Calculated properties

At the LDA (SIESTA, unrelaxed, basis: double-ζ polarised, transmission mesh ang: 130) level, the Ru (20$\bar{2}$1) grain boundary with O segregated to interstitial sites 1 and 3 shows a specific resistance of 0.5561 fΩ m².
According to r2SCAN (our DFT code, on a learned potential's structure), a (10$\bar{1}$1) grain boundary in Ru with S at interstitial site 1, in a 2-fold supercell has a specific resistance of 0.6556 fΩ m².
According to LDA (CP2K, unrelaxed, basis: double-ζ polarised), the Σ17(410) Cu GB with S_Cu at the loose site has a specific resistance of 0.5447 fΩ m².
According to LDA (CP2K, on a learned potential's structure), a 2-fold supercell of the Σ3(112) tungsten grain boundary with carbon in interstice 1, boron in interstice 3 and sulfur replacing the host atom at the spacious site has a specific resistance of 1.573 fΩ m².
At the LDA (SIESTA, unrelaxed, minimal basis) level, a Σ9(114) boundary in copper with oxygen segregated to interstitial site 1 shows a specific resistance of 0.3532 fΩ m².
According to LDA (CP2K, on a learned potential's structure), a (10$\bar{1}$5) grain boundary in Ru (structure 2) with a vacancy at the tight site in a 2-fold supercell has a specific resistance of 0.6817 fΩ m².
At the LDA (SIESTA, on a learned potential's structure, single-ζ) level, the Mo Σ3(111) grain boundary (structure 2) shows a specific resistance of 0.8159 fΩ m².
According to LDA (CP2K, on a learned potential's structure), Rh Σ11(113) GB + H (interstitial, site 1) has a specific resistance of 0.2471 fΩ m².